compound	space group	method	result
La₂PdAgGe₂	P6̄m2	GGA-PBEsol	lowest optical phonon frequency at Γ (imaginary shown as negative) -36.66 cm^-1
YCuMnGe2	I-4m2	r2SCAN+rVV10	volume per atom 17.2 Å³/atom